Computed values

| formula | space group | theory | result |
|---|---|---|---|
| NaAg3HfS4 (sodium silver hafnium sulfide) | P-43m | MACE-MPA-0 (machine-learned potential) | compression modulus 32 GPa |
| MgAgGaSe3 (magnesium silver gallium selenide) | Cm | HSE06 | a 13.81 angstrom; length of lattice vector b 4.084 angstrom; c 6.045 angstrom; density ρ 4.748 g/cm³; average nearest-neighbor distance 2.468 angstrom; angle β between the conventional lattice vectors a and c 115.8 ° |
| LiSrZnF6 (lithium strontium zinc fluoride) | P312 | HISS | density of states within about 0.2 eV of the Fermi energy 0.959 states/eV per atom |
| intermetallic ZrAuGa | P6_3mc | PBEsol | electron-phonon resistivity at 300 K 42.5 micro-ohm cm |